Within r2SCAN meta-GGA, tetragonal Sr$_4$NaO$_4$F (space group I4/m, No. 87) is found to have a ρ$_{calc}$ of 4.54 g/cm³ and an E$_{coh}$ of 4.97 eV per atom.